Computed values

HSE06 predicts that Au on Si's site next to interstitial Cr in diamond cubic Si [Fd-3m] (charge +1, spin 1, about C3v symmetry, nucleus: Si with 4 Si at 2.34 to 2.41 Å and 1 Cr at 2.50 Å, 2.5 Å from the atom with the most spin, mean of 3 alike) (remark: may be spin-contaminated; the isotropic part lacks core polarization) has a ²⁹Si HFC Axx (principal value of smallest magnitude) of 16.3 MHz, a ²⁹Si principal hyperfine coupling constant (intermediate in magnitude) of 20.4 MHz and a largest-magnitude principal value of the ²⁹Si hyperfine tensor of 26.1 MHz.

HSE06 gives B on C's site next to P on Si's site in 4H-SiC [P63mc] (4H polytype, charge +1, spin 1/2, on the quasi-cubic site of C and the quasi-cubic site of Si, about C1 symmetry, nucleus: Si with 3 C at 1.87 to 1.90 Å and 1 B at 2.02 Å, 2.02 Å from the atom with the most spin) (remark: the isotropic part lacks core polarization) a ²⁹Si HFC Axx (principal value of smallest magnitude) of 12.1 MHz, a ²⁹Si principal hyperfine coupling constant (intermediate in magnitude) of 13.9 MHz and a largest-magnitude principal value of the ²⁹Si hyperfine tensor of -35.8 MHz.

HSE06 predicts that substitutional Co on the Hf site (Co_{Hf}) in HfSiO4 (hafnium silicate) [I41/amd, No. 141] (charge 0, spin 5/2, about Cs symmetry, nucleus: Si with 4 O at 1.58 to 1.66 Å, 3.3 Å from the atom with the most spin) (remark: the isotropic part lacks core polarization) has a ²⁹Si HFC Axx (principal value of smallest magnitude) of 5.38 MHz, a ²⁹Si principal hyperfine coupling constant (intermediate in magnitude) of 5.99 MHz and a largest-magnitude principal value of the ²⁹Si hyperfine tensor of 6.40 MHz.

HSE06 gives the Sn-Mg pair (Sn_{Si}–Mg_{Si}) in quartz (silica) [P3221, No. 154] (charge -1, spin 1/2, about C1 symmetry, nucleus: Si with 4 O at 1.60 to 1.63 Å, 3.37 Å from the atom with the most spin) (remark: HSE06, which gave the structure, may spread the hole too far; the isotropic part lacks core polarization) a ²⁹Si HFC Axx (principal value of smallest magnitude) of 9.66 MHz, a ²⁹Si principal hyperfine coupling constant (intermediate in magnitude) of 14.7 MHz and a largest-magnitude principal value of the ²⁹Si hyperfine tensor of 15.3 MHz.

HSE06 predicts that an Ir interstitial (Ir_{i}) in beta-silicon nitride (charge +2, spin 1/2, about Ci symmetry, nucleus: Si with 4 N at 1.70 to 1.78 Å, 2.84 Å from the atom with the most spin, mean of 2 alike) (remark: the isotropic part lacks core polarization) has a ²⁹Si HFC Axx (principal value of smallest magnitude) of 1.57 MHz, a ²⁹Si principal hyperfine coupling constant (intermediate in magnitude) of 3.16 MHz and a largest-magnitude principal value of the ²⁹Si hyperfine tensor of 3.37 MHz.